Zn substituting for Al in LiAlH4 (space group I41/a) (25% Zn) was studied in r²SCAN (remark: doubtful), where its change in cell volume per atom equals -1.989 %.

Within HSE, Cl at the Se position (Cl_Se) in orthorhombic VAgK2Se4 (space group Fddd) (1 in 16) is found to have a change in cell volume per atom of 1.424 %.

Al at the Ga position (Al_Ga) (site 3 of 3) in tetragonal Ga4ZnCu3Ca2 (space group P-4m2) (1 in 16) was studied in r²SCAN, where its change in cell volume per atom equals 0.232 %.

Within r²SCAN, Sb at the Se position (Sb_Se) (next to 4 La and 1 Se) in monoclinic LaSe2 (space group C2/m) (1 in 16) is found to have a change in cell volume per atom of 1.867 %.

Mg at the Ge position (Mg_Ge) (site 1 of 2) in orthorhombic GeS2 (space group Fdd2) (1 in 12) was studied in r²SCAN (remark: doubtful: the reference from which the result counts may be unsound), where its change in cell volume per atom equals -4.120 %.

Within r²SCAN, Sb at the C position (Sb_C) in trigonal silver fulminate (AgNCO) (1 in 6) (remark: doubtful) is found to have a change in cell volume per atom of 2.538 %.

Within HSE, P at the O position (P_O) (next to 2 Bi) in rhombohedral MoBi6O12 (space group R-3) (1 in 24) (remark: doubtful: the cells may differ in a second way, such as a distortion that only some of them made, so their differences needn't come from the stated change) is found to have a change in cell volume per atom of 7.306 %.

Within rVV10, In at the Ta position (In_Ta) (site 1 of 2) in trigonal CrTa2Se4Te2 (space group P3m1) (1 in 8) (remark: doubtful) is found to have a change in cell volume per atom of 4.348 %.

Br at the I position (Br_I) (4-fold site) in orthorhombic YbCsI3 (space group Pnma) (1 in 24) was studied in HSE, where its change in cell volume per atom equals -0.775 %.

As substituting for P in Pt5NiP (space group P4/mmm) (1 in 4) was studied in GGA-PBEsol (remark: doubtful), where its change in cell volume per atom equals 1.259 %.

Pt at the Bi position (Pt_Bi) in alpha-FeBiO3 (1 in 8) was studied in r²SCAN (remark: doubtful), where its change in cell volume per atom equals -1.732 %.

Within r2SCAN+rVV10, Se substituting for C in rhombohedral graphite (C) (space group R-3m) (1 in 50) (remark: doubtful: the k-mesh, or the interpolation on it, may be too coarse) is found to have a change in cell volume per atom of 6.813 %.